DFT results

r2SCAN+rVV10//rev-vdW-DF2 run on dissociation of adsorbed AlH3(N(CH3)3) into adsorbed AlH3 and adsorbed N(CH3)3 on Mo(110) with 10.7 O nm⁻² preadsorbed, cell cross-section 1.12 nm^2 (remark: the same calculation in rev-vdW-DF2 missed its lab check on clean surfaces' barriers; the layer has a lower arrangement that the search missed; the layer rearranges into a higher form than its reference, and a lower one may exist; only an estimate, as no saddle converged; further bonds break past the saddle) finished: transition-state energy relative to the gas-phase reactant = -1.58 eV